First-principles data

Q: What does PBEsol give for VAl2Fe (space group No. 69)?
A: The average volume per atom is 13.3 Å3/atom.

Task: estimate the r²SCAN+D3(BJ) result for Al4Se3S3 (space group No. 8).
Answer: average volume per atom 21.2 Å3/atom

Task: estimate the r2SCAN result for Nb2Mo3 (space group No. 12).
Answer: average volume per atom 16.5 Å3/atom

Q: What does SevenNet-l3i5 (machine-learned potential) give for Mn2RhAuSb2 (space group No. 115)?
A: The average volume per atom is 20.5 Å3/atom.

Q: What does SevenNet-0 (machine-learned potential) give for Pd3Sn4 (space group No. 166)?
A: The average volume per atom is 21.8 Å3/atom.

Task: estimate the PBEsol result for Sc5Co4Sn (space group P4/mmm).
Answer: average volume per atom 16.0 Å3/atom

Task: estimate the r2SCAN result for Nb4W3Mo2 (space group No. 164).
Answer: average volume per atom 16.7 Å3/atom

Task: estimate the HSE06 result for CoTeO3 (cobalt tellurite) (space group No. 62) (remark: not the ground state).
Answer: average volume per atom 12.1 Å3/atom